First-principles data

When HfHNF(a) → HfNF(a) + H(a) on HfN(100)-Hf/N is calculated with rev-vdW-DF2, the dTS(Hf-H), breaking bond is 3.43 Å, the absolute value of the transition-state imaginary frequency, frozen slab is 347 1/cm, the net Bader charge of the adsorbate at the transition state is -1.40 e and the ZPVE correction to the forward barrier height is -0.06 eV.